Simulation summary

crystal & space group & system & theory & theoretical band gap [eV] \\
\hline
Eu2GaAl3 & R-3m & -2.25% biaxial strain in the (0001) plane & PBEsol & 0.00 \\
AlBN2 & Pmc21 & +3% uniaxial strain along [100] & GW (G0W0 from PBE) & 5.86 \\
TaSi2C3 & P3m1 & - & PBE & 0.00 \\
Sr2ScVO6 & P4/mmm & - & WC & 0.00 \\